Q: What does DFT (PBEsol) give for N diffusion along the Σ19 (116)[1-10] symmetric tilt grain boundary in bcc Mo (remark: the same calculation in r2SCAN missed its lab check)?
A: The interstitial N migration energy along [1-10] is 0.83 eV and the interstitial N migration energy along [33-1] is 2.65 eV.